DFT results

Task: estimate the harmonic transition-state theory on r2SCAN+rVV10//rev-vdW-DF2 result for the reaction CHC* → C2* + H* on Si-terminated MnP-type RhSi(011) (axes b < a < c) (remark: the same calculation in rev-vdW-DF2 missed its lab check on barriers).
Answer: log10 of the forward rate constant in s⁻¹ (200 °C) -5.4, log10 of the forward rate constant in s⁻¹ (300 °C) -2.1, log10 of the forward rate constant in s⁻¹ (400 °C) 0.3 and log10 of the backward rate constant in s⁻¹ (300 °C, per site at unit coverages) 4.0